Relaxed structures from a DFT study of these cases:
- an O vacancy with added 2 H near the interface of SiO2 on Si0.75Ge0.25(001) strained to Si
- an O vacancy near the interface of SiO2 on Si0.75Ge0.25(001) strained to Si

They can include metastable forms and reference structures, such as a clean host or a free molecule. Learned potentials proposed many of the starting structures, and made any amorphous part.

A periodic cell (Ge20H8O68Si113), relaxed in r2SCAN:
209
Lattice="10.8886 0 0 0 10.8886 0 0.5327 0.1803 30.2467" pbc="T T T"
O 8.339 2.721 0.247
O 2.823 8.208 0.162
Si 4.409 4.111 0.633
Si 1.666 7.107 0.593
Si 1.297 1.29 0.704
Si 3.937 9.332 0.652
Si 7.264 1.573 0.757
Si 9.453 3.795 0.832
Si 7.465 7.396 0.768
Si 9.159 9.116 0.76
Si 2.829 5.427 1.847
Si 2.838 0.063 1.983
Si 5.702 2.781 2.049
Si 8.341 5.543 1.969
Si 0.115 8.218 1.97
Si 5.597 8.226 1.954
Si 8.312 10.87 2.099
Si 0.066 2.628 2.172
Si 4.239 1.428 3.332
Si 1.521 4.091 3.324
Si 4.221 6.794 3.262
Si 1.487 9.575 3.348
Si 7.02 4.17 3.392
Si 9.72 6.827 3.38
Si 6.874 9.576 3.418
Si 9.635 1.303 3.521
Si 2.912 2.795 4.718
Ge 5.565 5.473 4.74
Si 2.897 8.205 4.656
Si 8.328 8.217 4.718
Ge 5.54 0.057 4.799
Si 8.341 2.79 4.781
Ge 0.17 5.446 4.766
Ge 0.153 10.852 4.844
Ge 1.563 1.422 6.15
Ge 1.563 6.879 6.136
Ge 6.974 6.866 6.145
Si 4.184 9.535 6.145
Ge 6.966 1.449 6.184
Si 4.23 4.121 6.168
Si 9.695 4.094 6.182
Si 9.645 9.511 6.198
Si 8.343 0.045 7.549
Si 0.186 2.773 7.544
Si 2.917 5.514 7.542
Si 8.338 5.467 7.528
Si 5.583 8.232 7.523
Si 2.884 10.908 7.549
Si 5.59 2.799 7.565
Si 0.155 8.203 7.553
Si 4.224 1.424 8.887
Si 9.714 1.42 8.905
Si 1.574 4.126 8.877
Si 6.993 4.127 8.922
Si 9.686 6.832 8.889
Si 4.239 6.904 8.932
Si 1.521 9.561 8.926
Si 6.959 9.575 8.877
Si 8.333 8.22 10.218
Si 2.935 2.815 10.275
Si 8.394 2.791 10.28
Ge 11.068 5.45 10.256
Ge 5.599 5.497 10.296
Si 2.9 8.272 10.341
Ge 5.58 10.942 10.262
Ge 11.062 10.943 10.329
Ge 7.001 1.425 11.649
Si 9.647 9.533 11.633
Ge 1.598 1.49 11.723
Si 4.273 4.12 11.723
Si 9.757 4.103 11.702
Ge 1.561 6.805 11.702
Ge 6.994 6.899 11.69
Si 4.216 9.686 11.749
Si 8.43 5.508 13.008
Si 11.011 8.198 12.983
Si 5.565 8.279 13.033
Si 8.278 10.849 13.007
Si 5.725 2.843 13.072
Si 11.09 2.781 13.148
Si 2.913 5.417 13.144
Si 2.998 0.266 13.214
Si 1.508 9.615 14.203
Si 9.632 1.329 14.299
Si 7.125 4.202 14.413
Si 4.223 6.932 14.385
Si 9.645 6.904 14.42
Si 6.899 9.567 14.451
Si 1.574 4.098 14.61
Si 4.474 1.713 14.685
Si 2.794 8.353 15.637
Si 10.908 10.716 15.555
Ge 5.663 5.59 15.727
Si 8.4 2.693 15.757
Ge 11.026 5.565 15.795
Si 8.176 8.119 15.788
Ge 5.673 0.101 15.964
Si 4.593 3.602 16.409
O 1.018 0.769 16.455
Si 2.414 3.676 16.932
Si 10.131 3.671 16.988
Si 1.772 6.805 17.026
Si 9.447 9.592 17.015
Si 4.008 9.69 17.096
Si 7.442 1.1 17.258
H 3.086 6.151 17.301
Ge 6.835 6.993 17.463
Si 0.662 1.856 17.588
O 8.479 10.782 17.578
O 5.544 3.317 17.713
H 1.687 4.674 17.749
O 2.163 2.38 17.937
H 3.119 10.6 17.867
H 9.74 4.025 18.364
O 10.038 8.868 18.359
O 1.145 7.174 18.493
Si 5.32 8.487 18.579
O 7.212 1.762 18.748
O 10.815 1.105 18.807
Si 6.489 3.189 19.01
O 7.584 4.378 19.174
O 9.57 6.363 19.175
Si 10.634 7.601 19.171
Si 7.994 5.95 19.358
O 6.009 9.706 19.476
O 4.631 7.485 19.697
O 5.575 3.194 20.328
Si 10.725 1.173 20.412
O 10.996 8.068 20.674
O 4.667 0.768 20.825
O 9.17 1.118 20.868
O 0.532 2.544 20.878
O 7.692 6.321 20.925
Si 5.59 10.336 20.92
O 0.573 10.73 20.991
O 3.122 2.849 21.212
Si 4.629 2.316 21.3
Si 4.445 7.634 21.306
O 1.502 4.891 21.618
Si 10.854 9.366 21.623
O 2.936 7.193 21.671
O 4.747 9.183 21.7
O 6.924 10.762 21.711
Si 1.662 3.266 21.773
O 9.261 9.579 21.864
Si 8.49 10.999 21.942
O 5.451 6.683 22.134
Si 6.942 6.107 22.353
Si 2.245 6.008 22.525
O 5.22 2.492 22.801
O 6.918 4.537 22.77
O 0.733 9.114 23.014
O 1.403 2.76 23.283
O 3.414 5.204 23.305
O 8.73 0.755 23.391
O 1.272 6.632 23.649
O 7.609 6.927 23.586
Si 6.157 3.451 23.711
H 1.859 3.173 24.023
Si 0.592 8.002 24.174
O 9.935 7.7 24.432
O 7.175 2.525 24.554
Si 8.029 1.17 24.771
O 5.273 4.257 24.805
Si 3.881 5.066 24.836
Si 8.502 7.194 24.911
O 7.072 10.822 25.229
O 2.702 4.18 25.518
O 4.055 6.514 25.524
O 1.258 8.537 25.528
O 8.669 5.805 25.746
O 9.232 1.459 25.81
O 7.892 8.358 25.872
O 5.373 8.812 25.966
H 2.782 10.502 26.013
Si 6.817 9.534 26.182
O 0.726 2.685 26.401
Si 4.494 7.614 26.635
Si 2.084 9.374 26.638
Si 2.012 3.563 26.842
Si 10.121 2.246 26.899
O 9.343 3.632 27.245
Si 8.955 5.21 27.227
O 3.176 8.322 27.258
O 3.112 2.629 27.567
O 5.304 4.147 27.637
O 6.893 10.129 27.694
O 1.622 4.796 27.802
O 5.364 6.819 27.754
O 1.071 9.959 27.762
O 10.182 6.056 27.901
O 5.373 1.446 27.962
O 10.338 1.199 28.124
O 7.598 5.394 28.079
Si 4.569 2.822 28.24
Si 6.011 5.448 28.328
Si 6.148 0.237 28.733
Si 0.577 5.557 28.771
Si 11.027 10.776 28.802
O 9.923 9.76 29.425
O 1.384 6.754 29.503
H 7.711 7.347 29.58
O 5.082 10.236 29.563
O 7.228 0.95 29.696
O 4.427 3.124 29.829
O 10.909 4.485 29.835
O 5.755 5.374 29.932
H 2.349 2.423 29.967
O 0.992 0.348 30.092

A periodic cell (Ge20H8O68Si113, charge +1, net moment 1 μB), relaxed in r2SCAN:
209
Lattice="10.8886 0 0 0 10.8886 0 0.5327 0.1803 30.2467" pbc="T T T"
O 2.81 8.208 0.163
O 8.328 2.716 0.254
Si 4.399 4.12 0.62
Si 1.654 7.109 0.587
Si 3.93 9.333 0.627
Si 1.275 1.287 0.698
Si 7.443 7.386 0.75
Si 9.136 9.113 0.733
Si 7.247 1.573 0.753
Si 9.445 3.789 0.827
Si 2.814 5.425 1.848
Si 5.578 8.216 1.943
Si 2.819 0.053 1.972
Si 8.315 5.535 1.963
Si 0.088 8.214 1.964
Si 5.675 2.778 2.051
Si 8.291 10.858 2.096
Si 0.051 2.621 2.176
Si 4.209 1.416 3.321
Si 1.499 4.086 3.316
Si 4.198 6.791 3.254
Si 1.463 9.567 3.335
Si 6.992 4.163 3.387
Si 9.693 6.818 3.369
Si 6.849 9.564 3.406
Si 9.61 1.295 3.511
Si 2.873 2.775 4.718
Ge 5.531 5.465 4.747
Si 2.864 8.188 4.661
Si 8.294 8.199 4.718
Ge 5.505 0.039 4.793
Si 8.304 2.772 4.785
Ge 0.135 5.427 4.761
Ge 0.12 10.835 4.845
Ge 1.525 6.851 6.13
Ge 6.939 6.853 6.148
Si 4.15 9.519 6.14
Ge 1.513 1.409 6.151
Ge 6.925 1.425 6.178
Si 4.189 4.097 6.155
Si 9.658 4.078 6.177
Si 9.608 9.493 6.19
Si 8.3 5.446 7.536
Si 2.861 5.466 7.547
Si 5.537 8.212 7.538
Si 11.001 8.173 7.549
Si 2.843 10.892 7.547
Si 11.008 2.743 7.567
Si 5.545 2.778 7.565
Si 8.29 10.901 7.555
Si 4.181 1.403 8.883
Si 9.633 1.386 8.921
Si 1.509 4.089 8.895
Si 6.948 4.101 8.915
Si 9.643 6.811 8.892
Si 4.193 6.85 8.911
Si 1.476 9.536 8.901
Si 6.912 9.553 8.898
Si 8.282 8.181 10.242
Si 2.875 2.766 10.29
Si 8.295 2.752 10.317
Ge 10.997 5.42 10.286
Ge 5.557 5.461 10.304
Si 2.852 8.224 10.298
Ge 5.531 10.933 10.287
Ge 10.994 10.888 10.318
Ge 1.532 1.404 11.702
Ge 6.883 1.433 11.738
Si 4.217 4.085 11.714
Si 9.656 4.069 11.716
Ge 1.51 6.809 11.677
Ge 6.946 6.855 11.71
Si 9.584 9.503 11.654
Si 4.175 9.594 11.699
Si 10.931 8.13 13.003
Si 5.553 8.271 13.049
Si 8.223 10.843 13.031
Si 11.044 2.745 13.099
Si 8.287 5.415 13.08
Si 2.91 5.459 13.086
Si 5.523 2.801 13.208
Si 2.887 10.954 13.151
Si 9.594 1.322 14.297
Si 1.434 9.48 14.272
Si 1.574 4.099 14.448
Si 9.589 6.804 14.423
Si 4.235 6.922 14.402
Si 6.877 9.562 14.495
Si 4.181 1.456 14.64
Si 6.951 4.153 14.551
Si 10.925 10.765 15.571
Ge 10.998 5.444 15.747
Si 2.776 8.228 15.697
Si 8.333 2.646 15.777
Si 8.271 8.173 15.798
Ge 5.713 5.778 15.879
Si 3.022 3.037 16.047
Ge 5.597 10.964 16.014
O 1.078 0.896 16.324
Si 10.07 3.645 16.967
Si 1.674 6.648 17.008
Si 9.514 9.65 17.047
Si 3.973 9.603 17.14
Si 4.529 4.343 17.232
H 2.724 5.632 17.23
Si 7.413 1.087 17.305
Si 0.772 2.014 17.46
O 2.264 2.664 17.504
Ge 6.984 7.122 17.527
O 8.455 10.763 17.603
O 5.791 3.401 17.725
H 3.055 10.497 17.902
H 9.72 4.059 18.333
O 10.112 8.899 18.37
H 3.957 4.847 18.502
O 1.17 7.131 18.484
Si 5.387 8.526 18.62
O 11.13 1.225 18.766
O 7.281 1.762 18.802
Si 6.636 3.222 19.089
Si 10.707 7.639 19.202
O 7.729 4.405 19.295
O 9.645 6.408 19.252
Si 8.076 5.993 19.432
O 6.003 9.82 19.447
O 4.768 7.515 19.762
Si 10.888 1.257 20.365
O 5.68 3.232 20.372
O 11.115 8.15 20.675
O 9.313 1.186 20.764
O 4.692 0.834 20.87
O 0.623 2.643 20.876
Si 5.652 10.427 20.918
O 7.735 6.399 20.974
O 0.699 10.806 20.971
O 3.202 2.962 21.191
Si 4.688 2.388 21.331
Si 4.548 7.701 21.366
O 1.573 4.996 21.609
Si 10.95 9.457 21.613
O 7.025 10.886 21.611
O 3.025 7.29 21.708
O 4.879 9.25 21.732
Si 1.745 3.373 21.769
O 9.353 9.683 21.817
Si 8.591 0.222 21.857
O 5.514 6.738 22.224
Si 7.007 6.161 22.409
Si 2.313 6.097 22.536
O 5.253 2.561 22.839
O 6.985 4.588 22.818
O 0.777 9.202 23.029
O 8.774 0.886 23.31
O 1.491 2.853 23.274
O 3.457 5.261 23.322
O 7.7 6.988 23.615
Si 6.204 3.506 23.749
O 1.331 6.718 23.651
H 1.944 3.263 24.019
Si 0.658 8.084 24.186
O 10.014 7.765 24.498
O 7.201 2.554 24.589
Si 8.078 1.201 24.722
O 5.318 4.32 24.836
Si 3.916 5.112 24.853
Si 8.579 7.238 24.948
O 7.154 10.818 25.163
O 2.738 4.212 25.524
O 1.356 8.625 25.521
O 4.066 6.556 25.552
O 9.28 1.461 25.773
O 8.718 5.83 25.756
O 7.951 8.382 25.919
O 5.426 8.832 25.945
H 2.835 10.602 26.099
Si 6.867 9.564 26.154
O 0.744 2.702 26.377
Si 4.538 7.658 26.642
Si 2.146 9.44 26.668
Si 2.022 3.581 26.826
Si 10.144 2.253 26.873
O 9.36 3.632 27.237
Si 8.965 5.208 27.229
O 3.241 8.39 27.285
O 3.104 2.637 27.566
O 5.282 4.172 27.644
O 6.909 10.186 27.66
O 1.618 4.801 27.8
O 5.399 6.852 27.765
O 1.099 9.966 27.794
O 10.172 6.057 27.935
O 5.365 1.468 27.967
O 10.354 1.208 28.106
O 7.6 5.375 28.074
Si 4.557 2.84 28.235
Si 6.016 5.462 28.324
Si 6.143 0.253 28.713
Si 0.577 5.551 28.774
Si 11.02 10.783 28.794
O 9.904 9.764 29.407
O 1.382 6.752 29.504
O 5.088 10.229 29.543
H 7.686 7.336 29.564
O 7.214 0.953 29.7
O 4.404 3.135 29.829
O 10.922 4.48 29.852
O 5.756 5.381 29.935
H 2.332 2.411 29.956
O 0.943 0.349 30.118

A periodic cell (Ge20H8O68Si113, charge +1, net moment 1 μB), relaxed in r2SCAN:
209
Lattice="10.8886 0 0 0 10.8886 0 0.5327 0.1803 30.2467" pbc="T T T"
O 2.82 8.194 0.146
O 8.333 2.71 0.24
Si 4.399 4.118 0.635
Si 1.66 7.101 0.587
Si 3.94 9.316 0.623
Si 1.282 1.275 0.699
Si 7.453 7.375 0.749
Si 9.139 9.103 0.737
Si 7.252 1.569 0.753
Si 9.45 3.778 0.825
Si 2.813 5.417 1.844
Si 5.584 8.2 1.935
Si 2.83 0.038 1.959
Si 5.684 2.77 2.043
Si 8.326 5.523 1.954
Si 0.096 8.204 1.953
Si 8.291 10.85 2.085
Si 0.054 2.607 2.168
Si 4.218 1.401 3.313
Si 1.505 4.069 3.311
Si 4.209 6.773 3.253
Si 1.473 9.551 3.33
Si 7.006 4.15 3.384
Si 9.704 6.805 3.362
Si 6.855 9.549 3.398
Si 9.618 1.275 3.506
Si 2.874 8.171 4.641
Si 2.882 2.757 4.7
Ge 0.141 5.41 4.747
Ge 5.541 5.442 4.734
Si 8.302 8.185 4.698
Si 8.316 2.754 4.765
Ge 0.129 10.817 4.829
Ge 5.51 10.908 4.776
Ge 1.525 1.391 6.139
Si 4.2 4.07 6.146
Ge 1.539 6.832 6.115
Ge 6.951 6.836 6.133
Si 4.158 9.497 6.128
Ge 6.936 1.406 6.159
Si 9.666 4.056 6.166
Si 9.616 9.472 6.179
Si 0.132 2.722 7.543
Si 5.556 2.745 7.542
Si 2.875 5.443 7.519
Si 8.309 5.425 7.51
Si 11.01 8.149 7.521
Si 5.548 8.191 7.513
Si 2.849 10.868 7.521
Si 8.297 10.883 7.528
Si 4.195 1.364 8.866
Si 9.641 1.366 8.899
Si 1.527 4.064 8.872
Si 6.956 4.077 8.888
Si 4.205 6.826 8.889
Si 9.66 6.783 8.872
Si 1.483 9.51 8.88
Si 6.923 9.531 8.878
Si 8.3 8.159 10.201
Si 2.891 2.733 10.251
Si 8.308 2.741 10.281
Ge 5.568 5.432 10.268
Ge 11.024 5.396 10.255
Si 2.856 8.192 10.264
Ge 5.532 10.889 10.272
Ge 10.996 10.86 10.281
Si 9.598 9.47 11.627
Ge 1.54 1.373 11.659
Ge 6.896 1.411 11.693
Si 4.223 4.061 11.68
Si 9.681 4.053 11.684
Ge 1.522 6.789 11.67
Ge 6.968 6.827 11.664
Si 4.172 9.537 11.689
Si 11.056 2.709 13.05
Si 8.346 5.436 13.035
Si 10.941 8.109 12.995
Si 5.558 8.194 13.018
Si 8.227 10.816 12.973
Si 2.919 5.419 13.066
Si 2.858 10.899 13.106
Si 5.537 2.78 13.153
Si 9.633 1.256 14.237
Si 1.432 9.434 14.299
Si 1.556 4.073 14.422
Si 7.034 4.118 14.447
Si 4.28 6.822 14.416
Si 6.88 9.521 14.416
Si 4.173 1.409 14.539
Si 9.616 6.808 14.457
Si 10.926 10.746 15.602
Si 8.409 2.646 15.659
Si 2.807 8.15 15.68
Ge 11.033 5.425 15.787
Si 8.29 8.241 15.797
Si 3.017 2.947 15.947
Ge 5.897 5.711 15.872
Ge 5.558 10.904 15.876
O 1.087 0.926 16.286
Si 10.075 3.622 16.987
Si 4.28 4.554 16.981
Si 7.289 1.167 17.063
Si 1.646 6.697 17.088
Si 3.938 9.611 17.084
Si 9.415 9.784 17.114
Si 0.817 2.016 17.454
O 2.337 2.63 17.481
H 2.77 5.702 17.533
Ge 6.955 7.234 17.517
O 8.351 10.94 17.618
H 3.004 10.537 17.785
H 9.625 3.988 18.343
O 6.787 2.039 18.371
O 1.029 7.395 18.426
O 9.868 9.036 18.507
O 4.899 3.89 18.571
Si 5.315 8.589 18.614
O 11.206 1.19 18.755
O 7.511 4.525 19.105
Si 6.434 3.35 19.188
H 4.171 3.698 19.206
O 9.588 6.448 19.215
Si 10.568 7.756 19.22
Si 8.005 6.082 19.395
O 5.901 9.889 19.453
O 4.743 7.547 19.761
Si 10.974 1.254 20.352
O 6.002 3.015 20.676
O 10.998 8.174 20.718
O 9.391 1.26 20.751
O 0.811 2.615 20.817
O 3.417 3.102 21.023
O 7.748 6.307 20.989
Si 5.662 10.423 20.969
O 0.734 10.798 20.99
O 4.641 0.791 21.083
Si 4.575 7.685 21.379
Si 4.774 2.342 21.506
O 7.071 10.959 21.514
O 1.661 4.986 21.588
Si 1.924 3.379 21.692
O 3.043 7.315 21.734
Si 10.943 9.485 21.667
O 4.999 9.197 21.799
Si 8.614 0.338 21.857
O 9.372 9.801 21.924
O 5.513 6.649 22.173
Si 7.012 6.113 22.432
Si 2.337 6.109 22.552
O 6.987 4.553 22.891
O 5.157 2.593 23.045
O 0.806 9.196 23.054
O 1.829 2.747 23.165
O 8.69 1.077 23.277
O 3.476 5.291 23.355
O 1.298 6.695 23.625
O 7.678 6.986 23.612
H 2.165 3.199 23.948
Si 6.187 3.543 23.888
Si 0.65 8.063 24.199
O 9.994 7.766 24.461
O 7.153 2.58 24.74
Si 8.06 1.236 24.753
O 5.335 4.439 24.922
Si 3.895 5.161 24.905
Si 8.569 7.237 24.947
O 7.176 10.804 25.12
O 2.732 4.204 25.514
O 1.347 8.557 25.548
O 3.983 6.613 25.584
O 8.721 5.829 25.744
O 9.297 1.448 25.765
O 7.949 8.384 25.911
O 5.428 8.839 25.939
H 2.77 10.596 26.025
Si 6.869 9.572 26.146
O 0.738 2.698 26.365
Si 4.524 7.694 26.669
Si 2.119 9.447 26.663
Si 2.012 3.579 26.827
Si 10.142 2.252 26.881
O 9.347 3.63 27.216
Si 8.957 5.208 27.227
O 3.248 8.457 27.312
O 3.096 2.639 27.564
O 6.913 10.217 27.634
O 5.261 4.177 27.65
O 1.604 4.81 27.777
O 5.386 6.856 27.762
O 1.066 9.985 27.765
O 10.163 6.054 27.931
O 5.349 1.468 27.969
O 7.582 5.377 28.048
O 10.341 1.217 28.115
Si 4.545 2.841 28.25
Si 6.002 5.464 28.33
Si 6.142 0.258 28.715
Si 0.571 5.55 28.775
Si 11.005 10.785 28.802
O 9.896 9.761 29.404
O 1.384 6.747 29.496
O 5.103 10.207 29.53
H 7.7 7.327 29.561
O 7.216 0.959 29.688
O 4.397 3.137 29.837
O 10.922 4.464 29.835
H 2.331 2.395 29.949
O 5.753 5.38 29.936
O 0.949 0.339 30.109

A periodic cell (Ge20H8O68Si113, charge +2), relaxed in r2SCAN:
209
Lattice="10.8886 0 0 0 10.8886 0 0.5327 0.1803 30.2467" pbc="T T T"
O 8.334 2.706 0.243
O 2.82 8.191 0.151
Si 4.401 4.112 0.636
Si 1.661 7.096 0.586
Si 3.94 9.314 0.623
Si 1.284 1.269 0.701
Si 7.454 7.369 0.75
Si 9.139 9.097 0.738
Si 7.253 1.565 0.751
Si 9.453 3.774 0.822
Si 2.815 5.414 1.845
Si 5.585 8.196 1.934
Si 2.831 0.035 1.963
Si 5.686 2.765 2.045
Si 8.329 5.519 1.954
Si 0.097 8.2 1.954
Si 8.293 10.846 2.084
Si 0.056 2.604 2.168
Si 4.219 1.399 3.314
Si 1.506 4.066 3.311
Si 4.209 6.771 3.252
Si 1.474 9.548 3.331
Si 7.006 4.147 3.385
Si 9.705 6.802 3.363
Si 6.856 9.546 3.397
Si 9.618 1.273 3.505
Si 2.875 8.168 4.642
Si 2.882 2.756 4.701
Ge 0.143 5.407 4.748
Ge 5.54 5.44 4.734
Si 8.302 8.183 4.698
Si 8.317 2.752 4.766
Ge 0.128 10.816 4.829
Ge 5.511 10.905 4.776
Ge 1.525 1.389 6.138
Si 4.198 4.072 6.147
Ge 1.541 6.828 6.115
Ge 6.951 6.835 6.132
Si 4.159 9.496 6.127
Ge 6.936 1.404 6.158
Si 9.667 4.055 6.166
Si 9.615 9.472 6.179
Si 0.132 2.722 7.544
Si 5.555 2.745 7.538
Si 2.874 5.442 7.527
Si 8.309 5.425 7.509
Si 11.011 8.147 7.518
Si 5.549 8.19 7.514
Si 2.85 10.867 7.52
Si 8.296 10.883 7.531
Si 4.193 1.368 8.863
Si 9.64 1.368 8.9
Si 1.52 4.064 8.881
Si 6.953 4.077 8.884
Si 4.208 6.828 8.894
Si 9.659 6.786 8.869
Si 1.484 9.507 8.874
Si 6.922 9.531 8.881
Si 8.303 8.159 10.205
Si 2.891 2.731 10.255
Si 8.303 2.744 10.279
Ge 5.573 5.431 10.271
Ge 11.011 5.399 10.263
Si 2.857 8.196 10.267
Ge 5.529 10.894 10.27
Ge 10.997 10.854 10.276
Si 9.6 9.474 11.629
Ge 1.538 1.362 11.657
Ge 6.897 1.413 11.69
Si 4.222 4.064 11.678
Si 9.662 4.058 11.693
Ge 1.519 6.792 11.667
Ge 6.977 6.826 11.673
Si 4.172 9.547 11.69
Si 11.041 2.701 13.027
Si 10.947 8.111 13
Si 5.567 8.206 13.006
Si 8.229 10.82 12.974
Si 2.915 5.42 13.062
Si 8.335 5.436 13.078
Si 2.861 10.902 13.125
Si 5.536 2.785 13.15
Si 9.628 1.27 14.235
Si 1.415 9.445 14.317
Si 1.546 4.051 14.39
Si 4.283 6.834 14.393
Si 6.885 9.524 14.412
Si 4.192 1.412 14.545
Si 7.001 4.113 14.485
Si 9.625 6.832 14.475
Si 10.927 10.784 15.609
Si 8.401 2.641 15.675
Si 2.858 8.186 15.684
Ge 11.027 5.369 15.782
Si 8.296 8.268 15.81
Si 2.974 2.928 15.936
Ge 5.877 5.76 15.899
Ge 5.576 10.903 15.879
O 1.095 0.966 16.289
Si 4.235 4.566 16.944
Si 10.05 3.612 17.024
Si 1.632 6.712 16.992
Si 7.291 1.162 17.088
Si 3.952 9.645 17.113
Si 9.434 9.809 17.124
H 3.034 5.588 17.392
Si 0.806 2.028 17.483
O 2.317 2.679 17.493
Ge 6.962 7.274 17.535
O 8.359 10.945 17.675
H 2.994 10.57 17.779
O 6.695 2.094 18.317
H 9.603 4.007 18.371
O 1.098 7.242 18.424
O 9.994 8.996 18.439
O 4.8 3.993 18.553
Si 5.322 8.615 18.642
O 11.209 1.182 18.768
O 7.462 4.565 19.056
Si 6.371 3.406 19.151
H 4.089 3.736 19.192
O 9.599 6.441 19.194
Si 10.628 7.708 19.2
Si 8.009 6.1 19.396
O 5.922 9.904 19.472
O 4.738 7.563 19.766
Si 10.967 1.25 20.37
O 5.943 3.067 20.631
O 11.068 8.159 20.677
O 9.383 1.243 20.754
O 0.784 2.625 20.821
O 3.382 3.104 20.993
O 7.766 6.302 20.986
Si 5.661 10.438 20.99
O 0.738 10.793 20.991
O 4.641 0.809 21.059
Si 4.573 7.693 21.391
Si 4.746 2.361 21.485
O 7.066 10.969 21.548
O 1.65 4.992 21.602
Si 10.953 9.463 21.643
Si 1.903 3.384 21.697
O 3.047 7.307 21.738
O 4.982 9.211 21.802
O 9.367 9.75 21.841
Si 8.624 0.3 21.86
O 5.532 6.663 22.165
Si 7.024 6.112 22.435
Si 2.343 6.105 22.571
O 6.987 4.549 22.871
O 5.145 2.606 23.014
O 0.79 9.18 23.039
O 1.834 2.735 23.161
O 8.754 0.99 23.298
O 3.489 5.283 23.356
O 1.31 6.697 23.643
O 7.697 6.979 23.611
Si 6.193 3.531 23.867
H 2.165 3.18 23.952
Si 0.653 8.066 24.208
O 10.001 7.763 24.478
O 7.171 2.547 24.674
Si 8.077 1.204 24.75
O 5.347 4.414 24.916
Si 3.907 5.14 24.91
Si 8.576 7.228 24.959
O 7.175 10.787 25.121
O 2.74 4.181 25.508
O 1.361 8.589 25.536
O 3.995 6.59 25.59
O 8.725 5.816 25.748
O 9.29 1.44 25.78
O 7.946 8.37 25.919
O 5.426 8.826 25.939
H 2.797 10.606 26.061
Si 6.865 9.559 26.152
O 0.738 2.689 26.364
Si 4.525 7.681 26.674
Si 2.132 9.451 26.674
Si 2.012 3.569 26.826
Si 10.143 2.246 26.889
O 9.351 3.623 27.225
Si 8.958 5.2 27.234
O 3.246 8.439 27.313
O 3.092 2.633 27.572
O 6.909 10.209 27.637
O 5.256 4.175 27.653
O 1.602 4.808 27.767
O 5.389 6.853 27.772
O 1.071 9.977 27.775
O 10.162 6.051 27.938
O 5.351 1.466 27.969
O 10.348 1.213 28.123
O 7.582 5.369 28.052
Si 4.543 2.837 28.253
Si 6.002 5.459 28.335
Si 6.141 0.254 28.715
Si 0.574 5.545 28.773
Si 11.009 10.778 28.808
O 9.897 9.755 29.407
O 1.389 6.739 29.497
O 5.1 10.207 29.533
H 7.701 7.318 29.562
O 7.216 0.953 29.69
O 4.399 3.13 29.842
O 10.929 4.458 29.836
H 2.331 2.388 29.95
O 5.757 5.373 29.942
O 0.949 0.33 30.121
